First-principles data

formula & space group & system & functional & remark & substitution energy [eV] \\
\hline
skutterudite rhodium triphosphide & - & silver-for-rhodium substitution, 1 out of 8 & DFT (PBEsol) & - & 3.9 \\
monoclinic Ti₅HfN₅ & C2/m, No. 12 & niobium-for-hafnium substitution, 1 out of 4 & r2SCAN+SOC & doubtful: it includes the strain energy of another functional's geometry & 1.3 \\
hexagonal AuLaSb & P6₃/mmc, No. 194 & tin-for-antimony substitution, 1 out of 12 & DFT (PBEsol) & doubtful & 0.4 \\
HfTi3O8 & Immm & F substituting for O (site 2 of 3), 1 in 32 & HSE06 hybrid DFT & - & -0.6 \\
chalcopyrite copper aluminium disulphide & - & antimony-for-copper substitution, 1 out of 10 & optPBE-vdW & doubtful: it includes the strain energy of another functional's geometry & 3.1 \\
orthorhombic pentaniobium trisilicide & Fmmm, No. 69 & lithium-for-silicon substitution (site 2 of 3), 1 out of 12 & DFT (PBEsol) & doubtful & 2.8 \\
orthorhombic Nb₈C₃N₅ & Amm2, No. 38 & chlorine-for-carbon substitution (site 2 of 3), 1 out of 6 & DFT (PBEsol) & - & 0.6 \\
trigonal Pb₃Mg₃P₂TeO₁₄ & P321, No. 150 & antimony-for-phosphorus substitution, 1 out of 4 & DFT (PBEsol) & - & 5.2 \\
alpha-trizinc diphosphide & - & iridium-for-zinc substitution (site 1 of 3), 1 out of 24 & PET-MAD-S 1.6 (machine-learned potential) & - & 1.3 \\
triclinic Al₁₁MnLa & P1̄, No. 2 & mercury-for-aluminum substitution (next to 10 Al), 1 out of 22 & PET-OMat-S (machine-learned potential) & - & 0.7 \\
monoclinic AlIn₃P₂Sb₂ & Pm, No. 6 & cadmium-for-indium substitution (site 3 of 3), 1 out of 12 & r2SCAN meta-GGA & - & 0.5 \\
hexagonal PdLaP & P6₃/mmc, No. 194 & silver-for-palladium substitution, 1 out of 8 & r2SCAN-L & doubtful: it includes the strain energy of another functional's geometry & 1.6 \\
monoclinic ZnCsAs & C2/m, No. 12 & silicon-for-arsenic substitution, 1 out of 12 & HSE06 hybrid DFT & doubtful: it includes the strain energy of another functional's geometry & 2.5 \\
Sn3Ge3Si2 & Pmm2 & Ga substituting for Sn (next to 4 Si), 1 in 12 & DFT (PBEsol) & - & -0.2 \\
MoPt2-type Pt₂W & - & bismuth-for-tungsten substitution, 1 out of 9 & HSE06 hybrid DFT & - & 2.2 \\
tetragonal RhYBC & P4/nmm, No. 129 & nitrogen-for-carbon substitution, 1 out of 8 & TM & doubtful: it includes the strain energy of another functional's geometry & -2.9 \\
HfTa2TiSe8 & - & Br substituting for Se (site 1 of 8) in a sheet, 1 in 32 & r2SCAN meta-GGA & - & -0.6 \\
tetragonal InHg₂AgTe₄ & I4̄2m, No. 121 & aluminum-for-mercury substitution, 1 out of 8 & DFT (PBEsol) & doubtful & -0.2 \\
Sc4RuCu2Ga & R-3m & Sn substituting for Ga, 1 in 4 & optB86b-vdW & doubtful: it includes the strain energy of another functional's geometry & 0.0 \\
tetragonal manganese aluminum & P4/mmm, No. 123 & indium-for-aluminum substitution, 1 out of 16 & SevenNet-l3i5 (machine-learned potential) & - & 1.2 \\
Zn2SeTe & P3m1 & S substituting for Te (site 3 of 4), 1 in 12 & r2SCAN+rVV10 & - & -1.0 \\
trigonal Pd₂LaSrAs₂ & P3̄m1, No. 164 & barium-for-strontium substitution, 1 out of 4 & HSE06 hybrid DFT & doubtful: it includes the strain energy of another functional's geometry & 0.1 \\
InGa2As3 & C2221 & Pb substituting for In, 1 in 4 & rMS-RPBEl & doubtful: it includes the strain energy of another functional's geometry & 1.2 \\
monoclinic In₁₁Sr₃ & C2/m, No. 12 & lead-for-indium substitution (10-fold site), 1 out of 22 & r2SCAN meta-GGA & - & 0.2 \\
monoclinic Ni₆IrCa₃B₂ & C2/m, No. 12 & carbon-for-boron substitution, 1 out of 6 & HSE06 hybrid DFT & doubtful: it includes the strain energy of another functional's geometry & 0.9 \\
cubic Al₂Pd & Fm3̄m, No. 225 & silver-for-palladium substitution, 1 out of 8 & r2SCAN+rVV10 & - & 1.8 \\
Cs2Li2ZrSe4 & C222 & S substituting for Se, 1 in 16 & vdW-DF2 & doubtful: it includes the strain energy of another functional's geometry & -0.5 \\
monoclinic Ti₃Nb₂HfC₆ & C2/m, No. 12 & silicon-for-carbon substitution (site 2 of 2), 1 out of 18 & MACE-MPA-0 (machine-learned potential) & - & 2.6 \\
PbSe2 & I4/mcm & As substituting for Se, 1 in 16 & HSE06 hybrid DFT & doubtful & 1.0 \\
orthorhombic VMgO₃ & Cmcm, No. 63 & manganese-for-magnesium substitution, 1 out of 6 & r2SCAN meta-GGA & - & 2.1 \\
Y3Zr3TaN8 & R-3m & Pb substituting for Zr, 1 in 12 & PET-OMAD-S (machine-learned potential) & - & 6.8 \\
orthorhombic GaSr₄Si₃ & Pmm2, No. 25 & germanium-for-silicon substitution (site 1 of 3), 1 out of 12 & r2SCAN meta-GGA & - & -0.3 \\